Computed values

| Compound | Symmetry | Method | Remark | Highest-frequency Γ mode without LO–TO splitting [cm-1] |
|---|---|---|---|---|
| ScTiP | P4/nmm, tetragonal | DFT (PBEsol) | without LO-TO splitting | 369 |
| Mg3Y3Au2Cu | P-62m, hexagonal | DFT (PBEsol) | without LO-TO splitting | 261 |
| Pt2Ni5 | I4/mmm, tetragonal | DFT (PBEsol) | without LO-TO splitting | 273 |
| Ti2Ru3Ni2Al3 | C2/m | DFT (PBEsol) | without LO-TO splitting | 360 |
| Ir3Zn7 | C2/m | DFT (PBEsol) | without LO-TO splitting | 239 |
| Fe2Co4CGe2 | I4/mmm | DFT (PBEsol) | without LO-TO splitting | 759 |
| Sr2La4Sn3O2 | I4/mmm, tetragonal | DFT (PBEsol) | without LO-TO splitting | 263 |
| Sc4InSnC2 | P-6m2 | SevenNet-0 (machine-learned potential) | without LO-TO splitting | 437 |
| SrCaNb2O6 | I-42m, tetragonal | MACE-MPA-0 (machine-learned potential) | without LO-TO splitting | 656 |
| BiSbSTe2 | Cm, monoclinic | PET-OMAD-S+D3(BJ) (machine-learned potential) | without LO-TO splitting | 211 |
| CoPtNiSi3 | R3m, rhombohedral | PET-OMat-S (machine-learned potential) | without LO-TO splitting | 380 |
| BaSrMgIn | F-43m, cubic | DFT (PBEsol) | without LO-TO splitting | 152 |
| CaIn2SnBi2 | Pmc21, orthorhombic | DFT (PBEsol) | without LO-TO splitting | 195 |
| NbMo2 | P-3m1, trigonal | PET-MAD-S 1.6 (machine-learned potential) | without LO-TO splitting | 206 |
| BaAg2AlSe4 | I222, orthorhombic | PET-MAD-S 1.6 (machine-learned potential) | doubtful; without LO-TO splitting | 347 |
| AlIn2Se3 | P1 | MACE-MPA-0+D3(BJ) (machine-learned potential) | without LO-TO splitting | 320 |